Computed values

Task: estimate the SevenNet-0 (machine-learned potential) result for tetragonal LaC2 ((001)-plane biaxial strain: +1%).
Answer: strain energy per atom 2.081 meV per atom and average in-plane stress (σxx + σyy)/2 (tensile > 0) 1.905 GPa

Task: estimate the rev-vdW-DF2 result for ordered Si0.5Ge0.25Sn0.25 (space group Pmm2, no. 25) (+2.25% biaxial (001) strain at constant perpendicular cell length).
Answer: strain energy per atom 10.81 meV per atom and average in-plane stress (σxx + σyy)/2 (tensile > 0) 2.932 GPa